Calculated properties

## thermal ALD of Ir on Ir(211) from Ir(MeCp)(cod), then N2H4, doses: 10 Pa for 2 s then 100 Pa for 10 s, with 5 s purges, cod: 1,5-cyclooctadiene
a mean-field microkinetic model on r²SCAN+rVV10//rev-vdW-DF2 (worse than guessing on published processes) results
remark: this model missed its lab check; every site acts as a step edge in the model; the precursor already loosens a ligand as it lands; the model has no sink for the precursor's carbon, so any that stays limits growth; no growth of Ir, with solid C favoured; that may be false, as this functional puts deposition too far uphill; the cycles swing, perhaps falsely, and their mean is taken
net Ir GPC at 400 °C: 0.11 atoms/nm²